First-principles data

Crystal, Space group, System, Theory, Remark, Isotropic ¹³⁹La hyperfine coupling a [MHz], Axial ¹³⁹La hyperfine coupling b (A∥ = a + 2b) [MHz]
hexagonal La2O3, P-3m1, "Bi substitutional on La (Bi_La), charge +1, spin 1/2, about C3v symmetry, nucleus: La with 7 O at 2.35 to 2.74 Å, 3.58 Å from the atom with the most spin, mean of 3 alike", PBEsol on HSE06 geometries, this charge is never the stable one; the isotropic part lacks core polarization, -3.64, 0.05